Calculated properties

Compound	Space group	System	Theory	Remark	Result
TaFe<sub>2</sub>Pb<sub>3</sub>O<sub>9</sub>	No. 164	neutral Pb vacancy (V<sub>Pb</sub>) (site 2 of 2), 30-atom host supercell	DFT-HSE06	-	density of states within about 0.4 eV of the Fermi level 0.028 states/eV per atom; spin polarisation near the Fermi level 35.71 %; net spin moment of the cell 16 μB; largest spin moment on one atom 4.047 μB
Mo<sub>3</sub>S<sub>3</sub>I	No. 148	neutral Mo vacancy (V<sub>Mo</sub>), 28-atom host supercell	DFT-HSE06	-	density of states within about 0.4 eV of the Fermi level 0.236 states/eV per atom
B2 TiRu	No. 221	Cu atom occupying a Ti lattice site (Cu<sub>Ti</sub>), 12.5% Cu doping	r2SCAN-L	-	density of states within about 0.4 eV of the Fermi level 0.604 states/eV per atom
Hf2Ti3Al2C3	R-3m	Ta substituting for Ti (3-fold site), 1 in 12	DFT-r2SCAN	-	density of states within about 0.4 eV of the Fermi level 0.299 states/eV per atom
Mo<sub>2</sub>V<sub>2</sub>S<sub>5</sub>Te<sub>3</sub>	No. 156	-	r2SCAN+rVV10	-	density of states within about 0.4 eV of the Fermi level 0.313 states/eV per atom; spin polarisation near the Fermi level -3.35 %; largest spin moment on one atom 1.143 μB
Rh<sub>3</sub>Sn	No. 221	Sb atom occupying a Sn lattice site (Sb<sub>Sn</sub>), substituted fraction x = 1/8	DFT-r2SCAN	-	density of states within about 0.4 eV of the Fermi level 0.963 states/eV per atom
In<sub>3</sub>Sn	No. 139	-	DFT (LDA)	doubtful	density of states within about 0.4 eV of the Fermi level 0.401 states/eV per atom
BaMgCu<sub>2</sub>	No. 194	Mn atom occupying a Cu lattice site (Mn<sub>Cu</sub>), substituted fraction x = 1/16	N12	-	density of states within about 0.4 eV of the Fermi level 0.607 states/eV per atom; spin polarisation near the Fermi level -13.63 %; largest spin moment on one atom 3.467 μB
Mg4Ag3Ga	P4/mmm	-	MS1	-	density of states within about 0.4 eV of the Fermi level 0.294 states/eV per atom
TaNbW<sub>2</sub>Ru<sub>4</sub>Co<sub>8</sub>	No. 107	-	rMS-RPBEl	-	density of states within about 0.4 eV of the Fermi level 0.736 states/eV per atom
AgAuS<sub>2</sub>	No. 2	Zn atom occupying an Ag lattice site (Zn<sub>Ag</sub>), substituted fraction x = 1/9	DFT-PBEsol	-	density of states within about 0.4 eV of the Fermi level 0.204 states/eV per atom
AgSn<sub>2</sub>Sb<sub>3</sub>	No. 9	neutral Ag on the Sn site (Ag<sub>Sn</sub>) (site 2 of 2), 36-atom host supercell	DFT-HSE06	-	density of states within about 0.4 eV of the Fermi level 0.228 states/eV per atom
YbFe<sub>2</sub>	No. 194	-	DFT-HSE06	-	density of states within about 0.4 eV of the Fermi level 0.743 states/eV per atom; spin polarisation near the Fermi level -68.77 %; largest spin moment on one atom 2.821 μB
SrCa<sub>2</sub>LaIr	No. 10	Pt atom occupying an Ir lattice site (Pt<sub>Ir</sub>), substituted fraction x = 1/6	DFT-PBEsol	-	density of states within about 0.4 eV of the Fermi level 0.744 states/eV per atom
Ga<sub>5</sub>AlN<sub>2</sub>As<sub>4</sub>	No. 8	S atom occupying a N lattice site (S<sub>N</sub>) (site 1 of 2), substituted fraction x = 1/6	HSE03	-	density of states within about 0.4 eV of the Fermi level 0.101 states/eV per atom
NbW5Mo2	C2/m	neutral W vacancy (next to 2 Mo, 1 Nb and 5 W), 24-atom cell	HISS	-	density of states within about 0.4 eV of the Fermi level 0.419 states/eV per atom